Simulation summary

r2SCAN on r2SCAN+rVV10 geometries predicts that a surface Zn atom (bonded to 4 O; 1.3 Å below the adsorbate-free surface's top heavy atom; one of 3 alike) beside intact adsorbed Hf(NMe2)4 on ZnO(0001) (wurtzite, hydroxylated, 5.6 bridging OH/nm²) (coverage = 0.92/nm2) (remark: the slab has an unscreened polarization field; a bond of the surface opens) has a ground-state QTAIM charge of Zn of 1.29 e and a spread of the Zn 2p3/2 initial-state shifts across like atoms (highest minus lowest) of 0.09 eV.
r²SCAN predicts that the sulfur-zinc pair (S(O)–Zn(Ga)) in beta-Ga2O3 in C2/m (charge +1, on the O site with 3 Ga at 1.84 to 1.94 Å and the Ga site with 6 O at 1.94 to 2.07 Å, atom: Zn with 5 O at 1.96 to 2.14 Å and 1 S at 2.65 Å, part of the defect) has a Zn Bader charge q (ground state) of 1.36 e.